First-principles data

compound	symmetry	system	theory	result
YRh2B2C	#139	-	PBEsol+DMFT	largest paramagnetic-state d-shell local moment at long times 0.000 Bohr magnetons; largest equal-time local magnetic moment of any d shell 1.226 Bohr magnetons; quasiparticle mass renormalization 1.060
Fe3Ni2	Pmna	(001) surface, 11.3 Å film	PBEsol+DMFT	largest paramagnetic-state d-shell local moment at long times 2.443 Bohr magnetons; largest equal-time local magnetic moment of any d shell 2.702 Bohr magnetons
Fe3Pt	#223	-	PBEsol+DMFT	largest paramagnetic-state d-shell local moment at long times 2.427 Bohr magnetons; largest equal-time local magnetic moment of any d shell 2.709 Bohr magnetons
Ge2MnSe4	#166	Mn-site Fe (Fe_Mn), sublattice concentration 1/4	PBEsol+DMFT	largest paramagnetic-state d-shell local moment at long times 3.874 Bohr magnetons; largest equal-time local magnetic moment of any d shell 4.005 Bohr magnetons
ordered Mg0.5Zn1.5Rh	#11	(010) slab, 4.0-Å-thick slab	PBEsol+DMFT	largest paramagnetic-state d-shell local moment at long times 0.065 Bohr magnetons; largest equal-time local magnetic moment of any d shell 0.998 Bohr magnetons; quasiparticle mass renormalization 1.079
cubic spinel CuRh2O4	-	O-site Se (Se_O), sublattice concentration 1/16	PBEsol+DMFT	largest paramagnetic-state d-shell local moment at long times 0.108 Bohr magnetons; largest equal-time local magnetic moment of any d shell 1.172 Bohr magnetons
ZrMnZn2Cu2	#44	-	PBEsol+DMFT	largest paramagnetic-state d-shell local moment at long times 3.121 Bohr magnetons; largest equal-time local magnetic moment of any d shell 3.350 Bohr magnetons
L12 PtNi3	#221	-	PBEsol+DMFT	largest paramagnetic-state d-shell local moment at long times 0.303 Bohr magnetons; largest equal-time local magnetic moment of any d shell 1.054 Bohr magnetons
MnFe3CoPd2Ni	C2/m	-	PBEsol+DMFT	largest paramagnetic-state d-shell local moment at long times 3.447 Bohr magnetons; largest equal-time local magnetic moment of any d shell 3.623 Bohr magnetons
Zr2Ir2FeNiAl2	#115	-	PBEsol+DMFT	largest paramagnetic-state d-shell local moment at long times 0.544 Bohr magnetons; largest equal-time local magnetic moment of any d shell 1.744 Bohr magnetons; quasiparticle mass renormalization 1.486
ZnBi2MnO6	R3	Cd substituting for Zn, 1 in 4	PBEsol+DMFT	largest paramagnetic-state d-shell local moment at long times 2.942 Bohr magnetons; largest equal-time local magnetic moment of any d shell 3.136 Bohr magnetons
FeNbF6	Fm-3m	-	PBEsol+DMFT	largest paramagnetic-state d-shell local moment at long times 3.907 Bohr magnetons; largest equal-time local magnetic moment of any d shell 3.920 Bohr magnetons
TaMoIr2Co4	#38	-	PBEsol+DMFT	largest paramagnetic-state d-shell local moment at long times 0.340 Bohr magnetons; largest equal-time local magnetic moment of any d shell 1.773 Bohr magnetons
CuAg3V4O12	Immm	-	PBEsol+DMFT	largest paramagnetic-state d-shell local moment at long times 0.804 Bohr magnetons; largest equal-time local magnetic moment of any d shell 1.516 Bohr magnetons
Tb2NiAs2	#194	Ni-site Ag (Ag_Ni), sublattice concentration 1/6	PBEsol+DMFT	largest paramagnetic-state d-shell local moment at long times 0.043 Bohr magnetons; largest equal-time local magnetic moment of any d shell 0.968 Bohr magnetons
MoVS3Se	#1	Mo-site Ta (Ta_Mo) (next to 4 S and 2 Se), sublattice concentration 1/4	PBEsol+DMFT	largest paramagnetic-state d-shell local moment at long times 0.490 Bohr magnetons; largest equal-time local magnetic moment of any d shell 1.842 Bohr magnetons